the reaction Al(Cp)* → Al* + (Cp)* on Al-terminated γ-TiAl(110) / r²SCAN+rVV10//rev-vdW-DF2 (remark: the same calculation in rev-vdW-DF2 missed its lab check; the energy of spin polarization is rev-vdW-DF2's; the slab's lower magnetic state isn't used) / E_TS − E_IS, with the adsorbed reactant as initial state: 1.28 eV / E_TS − E(gas-phase reactant): -1.17 eV
Si-Si bond cleavage in Si(SiH₃)₂(OH)-SiH₃ (a cluster model of silicon) by NH₃ in aqueous solution, direct mechanism with no adduct intermediate, 3 additional explicit waters, etchant concentration 1 mol/L / DLPNO-CCSD(T)/CBS//B3LYP-D4 plus ωB97M-V/SMD solvation (remark: this method missed its lab check) / free energy of the pre-reaction complex with respect to the isolated reactants at 25 °C: 21.8 kJ/mol / free energy of TS1 (forming Si-N, breaking Si-Si) relative to isolated reactants at 25 °C: 133.5 kJ/mol / relative free energy of the post-cleavage intermediate carrying a new group on its center (25 °C, sum of isolated reactants set to zero): 118.0 kJ/mol / relative free energy of the second transition structure (H transfer) at 25 °C, with the sum of the isolated reactants set to zero: 117.3 kJ/mol / G_rel of the product complex (25 °C, reference: infinitely separated reactants): -23.6 kJ/mol